HSE06 hybrid DFT predicts that a substitutional Ti impurity at the Hf site (TiHf) (3-fold site) in hafnium chromium nitride Hf4CrN3 [#194] (x_Ti = 4.17%) has a net spin moment of the cell of 9.188 μB and a largest spin moment on one atom of 3.441 μB.

DFT-LDA gives a substitutional Ir impurity at the Zn site (IrZn) in wolframite-type ZnWO4 (1/4 substitution) (remark: doubtful) a net spin moment of the cell of 0.000 μB and a largest spin moment on one atom of 0.000 μB.

r2SCAN meta-GGA gives a neutral O vacancy (site 2 of 4) in Ti3SiO8 [P2/m] (48-atom cell) (remark: doubtful) a net spin moment of the cell of 2 μB and a largest spin moment on one atom of 0.296 μB.

HSE06+D3(BJ) gives a substitutional Ga impurity at the Mo site (GaMo) in 2H-MoSe2 (1/8 substitution) (remark: doubtful) a net spin moment of the cell of 1 μB.

DFT (PBEsol) predicts that a neutral Gd vacancy (VGd) in GdCu4In intermetallic [#216] (24 atoms per supercell) (remark: doubtful) has a net spin moment of the cell of 21.48 μB and a largest spin moment on one atom of 6.812 μB.

r2SCAN meta-GGA predicts that a neutral Al vacancy (VAl) in strontium aluminum telluride SrAl2Te4 [#97] (28 atoms per supercell) has a net spin moment of the cell of 0.998 μB and a largest spin moment on one atom of 0.213 μB.

MS1 predicts that the neutral H interstitial (H_i) in BaUSi2O8 [#63] (24 atoms per supercell) has a net spin moment of the cell of 1 μB.

mTASK predicts that a substitutional Ni impurity at the Si site (NiSi) in ZnSiO3 [#72] (1/8 substitution) has a net spin moment of the cell of 4 μB and a largest spin moment on one atom of 2.201 μB.